{"formula": "(101) surface of α-cristobalite SiO₂ with 4.9 Q³ silanols/nm²", "case": "band of the O-H stretch of hydrogen-bonded OH bonded to Al and Si (one mode per cell) at the reacting site after the step Al-O-H* + HfCl4 → Al-O-HfCl3* + HCl (earlier: AlMe3 monomer binds at O-H and loses Me as CH4, then H2O replaces the grafted group's Me with OH, releasing CH4 (twice)), cell covering 1.6 square nanometres", "xc": "PBEsol", "remark": "the product may have lower forms", "bond length averaged over the stretching bonds [Å]": 1.019}
{"formula": "reaction RuCl₄* → RuCl₃* + Cl* on Ru/Si-terminated CsCl-type RuSi(110) with 4.1 N(CH₃)₂ per nm² preadsorbed", "case": "0.97 nm² of surface per periodic cell", "xc": "harmonic transition-state theory on r2SCAN+rVV10//rev-vdW-DF2", "remark": "the same calculation in rev-vdW-DF2 missed its lab check on clean surfaces' barriers; the saddle has no imaginary mode on a rigid slab; the surface itself rearranges; the layer rearranges into a higher form than its reference, and a lower one may exist; any barrier to entering the layer is left out; may be too fast, as any rise to the separated fragments isn't counted; may be bound too weakly, as this method favours another spin", "log10 of the probability of reaction per impinging gas molecule at 300 °C, provided the layer does not block it": 0.0}
{"formula": "H interstitial in amorphous InGaZnO₄", "case": "168-atom supercell, sample 4", "xc": "HSE06 (relaxed in HSE06) + transition-state theory with r2SCAN prefactors", "remark": "a learned potential made the glass; the activation energy is too high, to judge by measurements", "log10 of the defect diffusion coefficient in cm²/s for charge state +1 at 100 °C": -18.7, "log10 of the defect diffusion coefficient in cm²/s for charge state +1 at 200 °C": -15.0, "log10 of the defect diffusion coefficient in cm²/s for charge state +1 at 300 °C": -12.4, "log10 of the defect diffusion coefficient in cm²/s for charge state +1 at 400 °C": -10.7}
{"formula": "Nb monomer at a close-packed step on Rh(100)", "xc": "RPBE", "remark": "the same calculation in r2SCAN+rVV10 missed its lab check on barriers", "Ea for hopping on the upper terrace [eV]": 1.062, "edge-diffusion activation barrier at the lower step edge (hop mechanism) [eV]": 0.785, "interlayer hopping barrier Ea, upper step edge → lower terrace [eV]": 1.654, "Ehrlich–Schwöbel barrier via hopping (saddle-point energy at the step minus that on the terrace) [eV]": 0.886, "Eex for descent of the step (from the upper edge) [eV]": 0.608, "saddle-point energy for step descent by exchange relative to the terrace-diffusion saddle point [eV]": -0.160}
{"formula": "amorphous HfO₂ surface with 6.7 OH nm⁻²", "case": "etch step *Hf + *OH + HCl(g) → *Hf-Cl + H2O(g) (HCl turning OH into H2O), simulation cell with a 1.19 nm² cross-section parallel to the surface", "xc": "RPBE//r2SCAN+rVV10", "remark": "not checked against measurements; a barrierless path may exist; a higher saddle may lie on the way; a lower path may exist; one patch of a glass that a learned potential made; the saddle covers only a later part of the step; the saddle covers only part of the step", "reverse activation barrier relative to the adsorbed products [eV]": 0.03}
{"formula": "monoclinic ZrO2", "sg": "P21/c", "case": "Al on Zr's site next to N on O's site, charge +3, spin 1/2, on the O site with 3 Zr at a mean 2.09 Å, about C1 symmetry, nucleus: N with 2 O at 1.30 to 1.35 Å, 1 Al at 1.92 Å and 1 Zr at 2.86 Å, part of the defect and with the most spin", "xc": "DD-PBE0 on HSE06 geometries", "¹⁴N Fermi contact hyperfine constant [MHz]": 37.1, "¹⁴N anisotropic hyperfine constant b (A∥ = a + 2b) [MHz]": 33.5, "¹⁴N NQCC [MHz]": 4.73, "atomic spin population (Voronoi partitioning) [electrons]": 0.553}
{"formula": "reaction Ru(Me-amd)2(CO)2* → Ru(Me-amd)(CO)2* + Me-amd* on Ru(10-15) precovered with 17.7 Si per nm²", "case": "1.69 nm² cell, Me-amd: N,N'-dimethylacetamidinate", "xc": "rev-vdW-DF2", "remark": "the surface itself rearranges; the layer is metastable; DFT didn't follow the whole path", "Ru-N separation at the saddle point for the dissociating bond [Å]": 2.18, "modulus of the imaginary harmonic frequency of the transition structure on a rigid slab [cm⁻¹]": 72, "net atomic Bader charges summed over the adsorbate in the transition state [e]": -0.82, "ΔZPE‡ (forward) [eV]": -0.01}
{"formula": "4H-carborundum", "case": "nearest-neighbor Ga_Si–Ti_Si pair, 4H polytype, charge 0, spin 1/2, on the hexagonal site of Si and the quasi-cubic site of Si, about Cs symmetry, nucleus: Ti with 4 C at 1.97 to 2.01 Å, part of the defect, 3.7 Å from the atom with the most spin", "xc": "r2SCAN on HSE06 geometries", "remark": "transition-metal guests' couplings missed their lab check; probably depends on the cell's size; in a test radical the isotropic part was over 25% off the all-electron value", "isotropic hyperfine parameter a for ⁴⁷Ti [MHz]": 0.28, "A_dip(⁴⁷Ti) (A∥ = A_iso + 2A_dip) [MHz]": -0.09}
{"formula": "sapphire (aluminum(III) oxide)", "case": "nearest-neighbor Ge_Al–N_O pair, lowest-energy configuration for each charge state", "xc": "r2SCAN", "remark": "not checked against measurements", "P_min (q = 0), lowest principal value of the elastic dipole tensor Pij (P > 0 for expansion) [eV]": 4.5, "intermediate principal elastic dipole component, charge 0 (sign convention: positive = expansive) [eV]": 5.3, "P1 in the 0 charge state (elastic dipole principal values ordered P1 ≥ P2 ≥ P3, positive for dilatation of the crystal) [eV]": 6.8}
{"formula": "otherwise H-terminated Si(110)", "case": "band of the bend of SiH bonded to Ge and two Si (2 modes per cell) beside the reacting site before the step Si2H6(g) → Si2H5* + H* (at two bonded surface atoms (bare Ge and bare Ge)), cell covering 1.3 square nanometres", "xc": "PBEsol", "remark": "not checked against measurements", "out-of-plane IR intensity per cell [km/mol]": 0.9}
{"formula": "clean β-Ga₂O₃(010) surface", "case": "top Ga atom (originally bonded to 3 O) carrying 3 Cl and 1 CH3CN (the surface has 3 H on its O atoms), simulation cell with a 1.37 nm² cross-section parallel to the surface", "xc": "r2SCAN+rVV10", "remark": "a state may be metastable; the surface is metastable, as it has a lower form", "q_Bader(Ga) [e]": 1.83, "total ligand charge by Bader partitioning [e]": -1.71, "outward relaxation of the Ga atom [Å]": 2.19, "smallest bond length linking the gallium atom to the surface [Å]": 1.82, "remaining back-bond count of the Ga atom to the surface": 1}
{"formula": "surface-bound CH₂CHCH₂ on the (100) facet of iridium", "case": "1.19 nm² of surface per periodic cell", "xc": "r2SCAN+rVV10//rev-vdW-DF2", "mean energy of formation per adsorbate from CH₄(g) and H₂(g) at 0.8 per nm² [eV]": 1.33, "mean energy of formation per adsorbate from CH₄(g) and H₂(g) at 1.7 per nm² [eV]": 1.34, "mean energy of formation per adsorbate from CH₄(g) and H₂(g) at 2.5 per nm² [eV]": 1.35, "mean energy of formation per adsorbate from CH₄(g) and H₂(g) at 3.4 per nm² [eV]": 1.36, "mean energy of formation per adsorbate from CH₄(g) and H₂(g) at 4.2 per nm² [eV]": 1.58, "mean energy of formation per adsorbate from CH₄(g) and H₂(g) at 5.0 per nm² [eV]": 1.94}
{"formula": "cleavage of the Hf–O bond by HCl in water for the Hf(OH)F₂-OHf(OH)₃ cluster model of HfO₂", "case": "explicit solvation by 3 extra waters, 1 molar etchant in preassociated form, bond from metal to entering group formed first", "xc": "ωB97M-V/SMD//B3LYP-D4", "remark": "this method missed its lab check; includes the metal's uptake of water; the metal may hold too few waters; forms with a further bridge, which can be much lower, were left out", "complexation free energy at 25 °C (reactant complex minus separated reactants) [kJ mol⁻¹]": -126.4, "ΔG_TS1 relative to the sum of the isolated reactants (Hf–Cl bond making, T = 25 °C) [kJ mol⁻¹]": -110.4, "G(intermediate) − G(separated reactants) at 25 °C (bond intact, new non-aqua ligand on the metal) [kJ mol⁻¹]": -163.4, "Gibbs energy at 25 °C of the second transition state, where the hafnium–oxygen bond breaks, referenced to infinitely separated reactants [kJ mol⁻¹]": -95.6, "relative free energy of the product complex (PC) at 25 °C, with the sum of the isolated reactants set to zero [kJ mol⁻¹]": -112.7}
{"formula": "reaction MoO2(acac)2* + O* → MoO2(acac)* + CH3C(O)2CHC(CH3)O* on Mo(321) precovered with 7.8 O per nm²", "case": "1.67 nm² cell, acac: acetylacetonate", "xc": "r2SCAN+rVV10//rev-vdW-DF2", "remark": "the same calculation in rev-vdW-DF2 missed its lab check on clean surfaces' barriers; the layer rearranges into a higher form than its reference, and a lower one may exist; only an estimate, as no saddle converged", "reaction barrier referenced to the separately adsorbed reactants [eV]": 2.78}
{"formula": "β-Ga2O3 (C2/m) with Bi on 8.33% of the Ga sites (3.2×10²¹ cm⁻³)", "case": "periodic array of neutral dopants, site beside 6 O, at the undoped r2SCAN lattice, no spin-orbit coupling", "xc": "LAK on r2SCAN geometries", "remark": "not checked against measurements; the conduction band edge is ill-defined", "conduction band edge shift ΔEc on doping (lowest split level) [eV]": -2.373, "spectral weight of the lowest level formed by splitting of the conduction band edge Ec [%]": 35, "ΔE of the second-lowest split CBM level (doped minus undoped) [eV]": 0.730, "spectral weight of the first excited sublevel of the split conduction band minimum (CBM) [%]": 60}
{"formula": "β-Si₃N₄(0001) functionalized with NH₂ at 6.0/nm² and NH at 6.0/nm²", "case": "band of the Si-N stretch of NH bonded to Hf and Si (mixed with the twist of NH2 bonded to Hf and Si; one mode per cell) at the reacting site after the step N-H* + N-Hf(NH2)3* → (N)2Hf(NH2)2* + NH3 (earlier: HfCl4 binds at N-H and loses Cl as HCl, then NH3 replaces the grafted group's Cl with NH2, releasing HCl (three times)), cell covering 1.5 square nanometres", "xc": "rev-vdW-DF2", "remark": "the product may have lower forms", "bond length averaged over the stretching bonds [Å]": 1.739}